Calculated properties

With MACE-MPA-0 (machine-learned potential), we obtain for BiCaSrKO₅ (Imm2, orthorhombic) (remark: doubtful: the cell and its end members may not have kept one structure) an energy of mixing ΔE_mix (reference states: KSr₂BiO₅ and KCa₂BiO₅, both in space group Immm) of 7.560 meV per atom.